Calculated properties

1. clean TiN(100) slab, surface Ti atom (bonded to 5 N, and to Cl of the adsorbate; 0.1 Å above the adsorbate-free surface's top heavy atom; one of 2 alike) beside the adsorbed product of the step HfCl3* → HfCl2* + Cl* (earlier: HfCl4 dissociates at its bond to Cl), at a coverage of 0.86/nm²: PBEsol ΔSCF on r2SCAN+rVV10 geometries (remark: its lab check passed, but had no case like this; its calibration, in a metal, may not carry over; the product may have lower forms) core-level Ti 2p3/2 binding energy (from the Fermi level, calibrated to one measured line) 455.23 eV